Calculations on an O atom (bonded to 1 Ga and 3 Zn; 3.12 Å from the defect) at an O vacancy holding two H (charge 0; as two H on metals; the missing O was bonded to 4 Zn; nearest metals Zn at 1.6 Å, Zn at 2.1 Å, Zn at 2.1 Å, Zn at 2.7 Å and Zn at 3.5 Å) in Ga-Zn-O in the amorphous phase (Ga:Zn at. ratio 1:5) with LAK on r²SCAN geometries (remark: such values missed their lab check; a learned potential made the glass; includes a lasting rearrangement of the glass) yield an oxygen-17 quadrupolar coupling C_Q of -2.46 MHz. Calculations on the band of the Hf-F stretch of F bonded to Hf and W (mixed with the symmetric Hf-O stretch of OH bonded to two Hf; the higher in wavenumber of 2 such; 2 modes per cell) at the reacting site after the step O-H* + WF6 → O-WF5* + HF on hydroxylated (-111)-oriented monoclinic HfO2 surface with 2.3 × 10¹⁴ terminal and 2.3 × 10¹⁴ bridging OH per cm² (1.3 nm² surface cell) with r²SCAN+rVV10 (remark: such values missed their lab check in r2SCAN+rVV10; other bonds also changed, which the equation doesn't show; the product may have lower forms; less sure, as it couples to atoms that were held) yield a lower end of the band's harmonic frequency range of 487 1/cm and a harmonic vibrational frequency of the band's highest mode of 499 1/cm.